First-principles data

formula; space group; functional; remark; result
Ti-Re-Zn compound Ti₅Re₄Zn; P4/mmm, No. 123; DFT-r2SCAN; -; "Wulff shape elongation 1; particle flatness (Wulff model) 1.42; fraction of the Wulff shape covered by the predominant {hkl} family 33.1 %; Wulff-averaged surface energy 2.44 J m-2; formation energy ΔE_f for a 5 nm crystallite -0.120 eV/atom; sphericity of the Wulff shape 0.92"
FeSi-type OsSi; P2₁3, No. 198; DFT-r2SCAN; -; "Wulff shape elongation 1; particle flatness (Wulff model) 1; Wulff-averaged surface energy 2.426 J m-2; formation energy ΔE_f for a 5 nm crystallite -0.120 eV/atom"
strontium europium rhodium oxide (Sr₃EuRhO₆); R3̄c, No. 167; DFT-r2SCAN; -; "Wulff shape elongation 1.67; particle flatness (Wulff model) 1; fraction of the Wulff shape covered by the predominant {hkl} family 48 %; Wulff-averaged surface energy 1.129 J m-2; formation energy ΔE_f for a 5 nm crystallite -2.512 eV/atom; sphericity of the Wulff shape 0.91"
lithium tantalum oxide (Li₂TaO₃); Immm, No. 71; DFT-r2SCAN; -; "Wulff shape elongation 1.31; particle flatness (Wulff model) 1.04; fraction of the Wulff shape covered by the predominant {hkl} family 32 %; Wulff-averaged surface energy 1.087 J m-2; formation energy ΔE_f for a 5 nm crystallite -2.486 eV/atom; sphericity of the Wulff shape 0.89"
Ta4BeAl; P4/mcc; DFT-r2SCAN; -; "Wulff shape elongation 1.03; particle flatness (Wulff model) 1; fraction of the Wulff shape covered by the predominant {hkl} family 36 %; Wulff-averaged surface energy 2.88 J m-2; formation energy ΔE_f for a 5 nm crystallite 0.107 eV/atom; sphericity of the Wulff shape 0.98"
ThCCl; C2/m, No. 12; r²SCAN+D4; -; "Wulff shape elongation 1.17; particle flatness (Wulff model) 8.469; fraction of the Wulff shape covered by the predominant {hkl} family 82 %; Wulff-averaged surface energy 0.25 J m-2; sphericity of the Wulff shape 0.46"
lead yttrium oxide (PbY₂O₂); I4/mmm, No. 139; r²SCAN+rVV10; -; "Wulff shape elongation 1; particle flatness (Wulff model) 1.05; Wulff-averaged surface energy 0.985 J m-2; formation energy ΔE_f for a 5 nm crystallite -2.671 eV/atom; sphericity of the Wulff shape 0.89"
Zr₄PS₅; C2/m, No. 12; DFT-r2SCAN; -; "Wulff shape elongation 1.26; particle flatness (Wulff model) 1.25; fraction of the Wulff shape covered by the predominant {hkl} family 34.8 %; Wulff-averaged surface energy 0.53 J m-2; formation energy ΔE_f for a 5 nm crystallite -1.659 eV/atom; sphericity of the Wulff shape 0.84"
magnesium nickel boride (Mg₂Ni₆B); Fm3̄m, No. 225; r²SCAN+rVV10; -; "Wulff shape elongation 1; particle flatness (Wulff model) 1; Wulff-averaged surface energy 2.438 J m-2; formation energy ΔE_f for a 5 nm crystallite -0.008 eV/atom; sphericity of the Wulff shape 0.97"
K2NiF4-type Ba₂ZrO₄; -; r²SCAN+rVV10; -; "Wulff shape elongation 1; particle flatness (Wulff model) 1.39; fraction of the Wulff shape covered by the predominant {hkl} family 39 %; Wulff-averaged surface energy 1.013 J m-2; formation energy ΔE_f for a 5 nm crystallite -3.304 eV/atom; sphericity of the Wulff shape 0.89"
cadmium zinc selenide (CdZnSe₂); P4̄m2, No. 115; r²SCAN+rVV10; -; "Wulff shape elongation 1; particle flatness (Wulff model) 1.01; fraction of the Wulff shape covered by the predominant {hkl} family 66 %; Wulff-averaged surface energy 0.50 J m-2; formation energy ΔE_f for a 5 nm crystallite -0.659 eV/atom; sphericity of the Wulff shape 0.92"
zirconium nitride (Zr₅N₆); C2/m, No. 12; DFT-r2SCAN; -; "Wulff shape elongation 1.02; particle flatness (Wulff model) 1.01; fraction of the Wulff shape covered by the predominant {hkl} family 65 %; Wulff-averaged surface energy 1.325 J m-2; formation energy ΔE_f for a 5 nm crystallite -1.680 eV/atom; sphericity of the Wulff shape 0.82"
Y2Ni2In; Cmmm; r²SCAN+rVV10; -; "Wulff shape elongation 1.07; particle flatness (Wulff model) 1.01; fraction of the Wulff shape covered by the predominant {hkl} family 36 %; Wulff-averaged surface energy 1.488 J m-2; formation energy ΔE_f for a 5 nm crystallite -0.299 eV/atom; sphericity of the Wulff shape 0.95"
barium silicide (BaSi₂); P6/mmm, No. 191; DFT-r2SCAN; -; "Wulff shape elongation 1.48; particle flatness (Wulff model) 1; fraction of the Wulff shape covered by the predominant {hkl} family 56 %; Wulff-averaged surface energy 0.39 J m-2; formation energy ΔE_f for a 5 nm crystallite -0.314 eV/atom; sphericity of the Wulff shape 0.91"
lanthanum nickel boride (La₂Ni₅B₄); C2/m, No. 12; r²SCAN+rVV10; -; "Wulff shape elongation 1.05; particle flatness (Wulff model) 1.148; fraction of the Wulff shape covered by the predominant {hkl} family 25 %; Wulff-averaged surface energy 1.92 J m-2; formation energy ΔE_f for a 5 nm crystallite -0.292 eV/atom; sphericity of the Wulff shape 0.93"
rutile MgF2; P42/mnm; DFT-r2SCAN; -; "Wulff shape elongation 1.101; particle flatness (Wulff model) 1; fraction of the Wulff shape covered by the predominant {hkl} family 46 %; Wulff-averaged surface energy 0.85 J m-2; formation energy ΔE_f for a 5 nm crystallite -3.760 eV/atom; sphericity of the Wulff shape 0.92"
aluminum germanide (Al₈Ge); I4/mmm, No. 139; DFT-r2SCAN; -; "Wulff shape elongation 1; particle flatness (Wulff model) 1.01; fraction of the Wulff shape covered by the predominant {hkl} family 41 %; Wulff-averaged surface energy 0.89 J m-2; formation energy ΔE_f for a 5 nm crystallite 0.180 eV/atom; sphericity of the Wulff shape 0.96"
Rb-Ag-Bi compound Rb₃Ag₃Bi₂; R3̄m, No. 166; r²SCAN+rVV10; -; "Wulff shape elongation 1; particle flatness (Wulff model) 1.71; fraction of the Wulff shape covered by the predominant {hkl} family 34 %; Wulff-averaged surface energy 0.44 J m-2; formation energy ΔE_f for a 5 nm crystallite -0.181 eV/atom; sphericity of the Wulff shape 0.90"
α-BaAl₂Ge₂; -; r²SCAN+rVV10; -; "Wulff shape elongation 1.03; particle flatness (Wulff model) 1.07; fraction of the Wulff shape covered by the predominant {hkl} family 23 %; Wulff-averaged surface energy 0.95 J m-2; formation energy ΔE_f for a 5 nm crystallite -0.327 eV/atom; sphericity of the Wulff shape 0.95"
Y₁₀Ge₃Si₃; P6̄2m, No. 189; DFT-r2SCAN; -; "Wulff shape elongation 1; particle flatness (Wulff model) 1.25; fraction of the Wulff shape covered by the predominant {hkl} family 32 %; Wulff-averaged surface energy 1.303 J m-2; formation energy ΔE_f for a 5 nm crystallite -0.604 eV/atom; sphericity of the Wulff shape 0.97"
PdSe; P42/m; r²SCAN+rVV10; with most of the surface rearranged; "Wulff shape elongation 1.04; particle flatness (Wulff model) 1; fraction of the Wulff shape covered by the predominant {hkl} family 23 %; Wulff-averaged surface energy 0.97 J m-2; formation energy ΔE_f for a 5 nm crystallite -0.231 eV/atom; sphericity of the Wulff shape 0.98"
KBaPSe4; Pnma; r²SCAN+rVV10; -; "Wulff shape elongation 1.03; particle flatness (Wulff model) 1.131; fraction of the Wulff shape covered by the predominant {hkl} family 42 %; Wulff-averaged surface energy 0.29 J m-2; formation energy ΔE_f for a 5 nm crystallite -1.138 eV/atom; sphericity of the Wulff shape 0.89"
Ra3CaO4; C2/m; DFT-r2SCAN; -; "Wulff shape elongation 1.26; particle flatness (Wulff model) 1.04; Wulff-averaged surface energy 0.37 J m-2; formation energy ΔE_f for a 5 nm crystallite -2.529 eV/atom"
tantalum nickel boride (TaNiB₂); Pnma, No. 62; DFT-r2SCAN; -; "Wulff shape elongation 1.02; particle flatness (Wulff model) 1.07; fraction of the Wulff shape covered by the predominant {hkl} family 29 %; Wulff-averaged surface energy 3.027 J m-2; formation energy ΔE_f for a 5 nm crystallite -0.446 eV/atom; sphericity of the Wulff shape 0.94"